TiFeSb (space group P6<sub>3</sub>mc, no. 186) / r2SCAN (remark: doubtful) / density of electronic states g(E) within roughly 0.2 eV on either side of the Fermi level 0.587 states/eV per atom / spin polarization around the Fermi energy -36.73 % / maximum site-projected spin moment 2.169 Bohr magnetons
La<sub>2</sub>Ir<sub>3</sub>RhGe<sub>4</sub> (space group P-4m2, no. 115), P = 5 GPa / OFR2 / density of electronic states g(E) within roughly 0.2 eV on either side of the Fermi level 0.552 states/eV per atom
PdAuSn<sub>6</sub> (space group R-3, no. 148) / SOGGA / density of electronic states g(E) within roughly 0.2 eV on either side of the Fermi level 0.415 states/eV per atom
Co4Ni5 (space group I4/mmm) / PBEsol / density of electronic states g(E) within roughly 0.2 eV on either side of the Fermi level 0.996 states/eV per atom / spin polarization around the Fermi energy -68.48 % / maximum site-projected spin moment 1.628 Bohr magnetons
Mo<sub>2</sub>Co<sub>3</sub>Ni<sub>3</sub> (space group P-6m2, no. 187) / PBEsol / density of electronic states g(E) within roughly 0.2 eV on either side of the Fermi level 0.944 states/eV per atom
In<sub>4</sub>AlP<sub>2</sub>Sb<sub>3</sub> (space group C2, no. 5) / r2SCAN / density of electronic states g(E) within roughly 0.2 eV on either side of the Fermi level 0.382 states/eV per atom
Pd<sub>3</sub>B<sub>2</sub> (space group Imma, no. 74) / r2SCAN / density of electronic states g(E) within roughly 0.2 eV on either side of the Fermi level 0.269 states/eV per atom
Mg<sub>2</sub>CdSnSe<sub>4</sub> (space group Pmm2, no. 25), using the Mg<sub>2</sub>PbSnSe<sub>4</sub> cell parameters / GAM / density of electronic states g(E) within roughly 0.2 eV on either side of the Fermi level 0.092 states/eV per atom
CrNi<sub>4</sub>Au<sub>3</sub> (space group I4/mmm, no. 139) / r2SCAN / density of electronic states g(E) within roughly 0.2 eV on either side of the Fermi level 1.030 states/eV per atom / spin polarization around the Fermi energy -21.73 % / maximum site-projected spin moment 3.368 Bohr magnetons
CuMn2Al3 (space group P4/mmm) / PBEsol+SOC / density of electronic states g(E) within roughly 0.2 eV on either side of the Fermi level 0.505 states/eV per atom / maximum site-projected spin moment 2.127 Bohr magnetons / maximum absolute local orbital moment 0.029 Bohr magnetons
SrMg<sub>2</sub>InGe (space group I4mm, no. 107) / r2SCAN / density of electronic states g(E) within roughly 0.2 eV on either side of the Fermi level 0.242 states/eV per atom
AsTe (space group Fm-3m, no. 225), +1% axial strain in the [001] direction / PBEsol / density of electronic states g(E) within roughly 0.2 eV on either side of the Fermi level 0.506 states/eV per atom / mean magnitude of the group velocity on the Fermi surface 15.50 10⁵ m/s / E(ε) − E(0) 0.959 meV atom⁻¹ / applied uniaxial stress (σ > 0 for tension) 1.430 GPa
TaMnNi5Rh (space group Pmmm) / r2SCAN / density of electronic states g(E) within roughly 0.2 eV on either side of the Fermi level 0.656 states/eV per atom / spin polarization around the Fermi energy -37.42 % / maximum site-projected spin moment 3.817 Bohr magnetons
Nb<sub>3</sub>Ir (space group Pm-3n, no. 223) / LAK / density of electronic states g(E) within roughly 0.2 eV on either side of the Fermi level 0.520 states/eV per atom
Mn<sub>3</sub>Ga<sub>2</sub>Si (space group Cmmm, no. 65) / OFR2 / density of electronic states g(E) within roughly 0.2 eV on either side of the Fermi level 0.470 states/eV per atom / spin polarization around the Fermi energy -28.11 % / maximum site-projected spin moment 2.534 Bohr magnetons
MnFe<sub>7</sub> (space group Fm-3m, no. 225) / OFR2 / density of electronic states g(E) within roughly 0.2 eV on either side of the Fermi level 0.964 states/eV per atom / spin polarization around the Fermi energy -67.22 % / maximum site-projected spin moment 3.295 Bohr magnetons